formula & symmetry & system & theory & remark & ⁶⁹Ga isotropic hyperfine coupling [MHz] & ⁶⁹Ga anisotropic hyperfine parameter b (A∥ = a + 2b) [MHz] \\
\hline
alpha-gallium nitride & - & N-site vacancy (VN), charge +2, spin 1/2, about C3v symmetry, nucleus: Ga with 3 N at 1.89 to 1.90 Å, with the most spin, mean of 3 alike & r2SCAN on HSE06 geometries & this charge is never the stable one; the isotropic part lacks core polarization; in a test radical the isotropic part was over 25% off the all-electron value & 79.6 & 27.8 \\
beta-Ga2O3 & C2/m & Mn on Ga's site, charge +1, spin 3/2, on the Ga site with 6 O at a mean 2.00 Å, about Cs symmetry, nucleus: Ga with 6 O at 1.92 to 2.13 Å, 3.1 Å from the atom with the most spin, mean of 2 alike & PBEsol on HSE06 geometries & the isotropic part lacks core polarization & 15.1 & 1.05 \\